K replacing Sc (K_Sc) in ScAl7N8 in Cm (atomically ordered alloy) was studied in HSE, where its distance from the K atom to its nearest neighbour, N (charge +2) equals 2.31 Å, its displacement of the K atom from the lattice site (charge +2) equals 0.04 Å, its distance from the K atom to its nearest neighbour, N (charge +1) equals 2.30 Å, its displacement of the K atom from the lattice site (charge +1) equals 0.06 Å, its distance from the K atom to its nearest neighbour, N (charge 0) equals 2.28 Å and its displacement of the K atom from the lattice site (charge 0) equals 0.22 Å. Within r²SCAN, K replacing C (K_C) in silicon carbodiimide nitride in Aea2 (remark: this charge state isn't settled) is found to have a distance from the K atom to its nearest neighbour, N (charge -1) of 2.52 Å, a displacement of the K atom from the lattice site (charge -1) of 2.42 Å, a distance from the K atom to its nearest neighbour, N (charge -2) of 2.57 Å and a displacement of the K atom from the lattice site (charge -2) of 1.56 Å.